Computed values

decomposition of adsorbed SiOC(CH$_3$)(CHC(CH$_3$)(O)) to adsorbed acetylacetonate and adsorbed atomic silicon on the (321) surface of molybdenum, acac: acetylacetonate by rev-vdW-DF2 -> d$_{TS}$(O-Si), breaking bond 2.11 Å, magnitude of the TS imaginary frequency with the slab atoms held fixed 92 cm^-1, q$_{Bader}$(ads) at the TS -1.45 e, zero-point energy contribution to the forward activation barrier -0.01 eV